First-principles data

Compound & Case & Theory & Remark & Result \\
\hline
sublimation 1/2 Ga2(C6H14N3)2(Et)4(s) → GaC10H24N3(g) & molecular crystal, space group P-1, 1 formula unit per primitive cell & PBE0-D4//rev-vdW-DF2 & the same calculation in rev-vdW-DF2 missed its lab check on differences between like compounds & energy of sublimation in the static-lattice approximation 175.4 kJ/mol; sublimation enthalpy at 298 K, estimated as the static lattice energy magnitude minus 2RT 170.5 kJ/mol \\
solid In(iPr-guan)2(NMe2) & molecular crystal, space group P21/c, 4 formula units per primitive cell, hypothetical packing copied from the Ga analogue & rev-vdW-DF2 & this method missed its lab check on differences between like compounds; this functional's sublimation energies depend on the pseudopotentials & energy of sublimation in the static-lattice approximation 132.7 kJ/mol; sublimation enthalpy at 298 K, estimated as the static lattice energy magnitude minus 2RT 127.7 kJ/mol; crystal dissociation energy into unrelaxed monomers 141.1 kJ/mol; molecular relaxation energy (gas-phase minimum minus isolated molecule at its crystal geometry) -8.5 kJ/mol \\
crystalline GeH$_4$ & molecular crystal, space group P212121, 4 formula units per primitive cell & rev-vdW-DF2 & this method missed its lab check on differences between like compounds; this functional's sublimation energies depend on the pseudopotentials & energy of sublimation in the static-lattice approximation 19.1 kJ/mol; enthalpy of sublimation at 298 K 14.4 kJ/mol; crystal dissociation energy into unrelaxed monomers 19.2 kJ/mol; molecular relaxation energy (gas-phase minimum minus isolated molecule at its crystal geometry) 0.0 kJ/mol \\
solid Mo(C16H20)H2 (C16H20 has SMILES CC(C)(c1ccc[cH-]1)C(C)(C)c1ccc[cH-]1) & molecular crystal, space group C2/c, 4 formula units per primitive cell & r2SCAN-D4//rev-vdW-DF2 & the same calculation in rev-vdW-DF2 missed its lab check on differences between like compounds & energy of sublimation in the static-lattice approximation 110.4 kJ/mol; sublimation enthalpy at 298 K, estimated as the static lattice energy magnitude minus 2RT 105.5 kJ/mol; static sublimation energy (D4 dispersion term only) 69.5 kJ/mol \\
solid Al(C7H19Si2)2(C5H11Si) (C7H19Si2 has SMILES C[Si](C)(C)[CH-][Si](C)(C)C, C5H11Si has SMILES [CH-]=C[Si](C)(C)C) & molecular crystal, space group P-1, 2 formula units per primitive cell & PBE0-D4//rev-vdW-DF2 & the same calculation in rev-vdW-DF2 missed its lab check on differences between like compounds & energy of sublimation in the static-lattice approximation 116.6 kJ/mol; sublimation enthalpy at 298 K, estimated as the static lattice energy magnitude minus 2RT 111.7 kJ/mol; static sublimation energy (D4 dispersion term only) 144.9 kJ/mol \\
crystalline MoF$_6$ & molecular crystal, space group Pnma, 4 formula units per primitive cell & r2SCAN+rVV10//rev-vdW-DF2 & the same calculation in rev-vdW-DF2 missed its lab check on differences between like compounds; the volume may be wrong, to judge by measurements & energy of sublimation in the static-lattice approximation 53.0 kJ/mol; enthalpy of sublimation at 298 K 48.0 kJ/mol \\
sublimation Ga2(C8H14BO)2(Me)4(s) → Ga2(C8H14BO)2(Me)4(g) (C8H14BO has SMILES [O-]B1C2CCCC1CCC2) & molecular crystal, space group Ibam, 2 formula units per primitive cell & PBE0-D4//rev-vdW-DF2 & the same calculation in rev-vdW-DF2 missed its lab check on differences between like compounds & energy of sublimation in the static-lattice approximation 130.1 kJ/mol; sublimation enthalpy at 298 K, estimated as the static lattice energy magnitude minus 2RT 125.1 kJ/mol; static sublimation energy (D4 dispersion term only) 148.3 kJ/mol \\
solid Al(C11H22N3Si2)(Me)2 (C11H22N3Si2 has SMILES C[Si](C)(C)[N-]c1cccc(N[Si](C)(C)C)n1) & molecular crystal, space group P21/c, 4 formula units per primitive cell & r2SCAN-D4//rev-vdW-DF2 & the same calculation in rev-vdW-DF2 missed its lab check on differences between like compounds & energy of sublimation in the static-lattice approximation 109.5 kJ/mol; sublimation enthalpy at 298 K, estimated as the static lattice energy magnitude minus 2RT 104.6 kJ/mol; static sublimation energy (D4 dispersion term only) 74.0 kJ/mol \\